First-principles data

Task: estimate the PBEsol on HSE06 geometries result for interstitial W in GaAs (gallium arsenide) (+3 charge state, S = 3/2, nearly tetrahedral (Td) symmetry).
Answer: sum of As atomic spin populations 0.91 electrons, sum of Ga atomic spin populations 0.37 electrons and sum of W atomic spin populations 1.73 electrons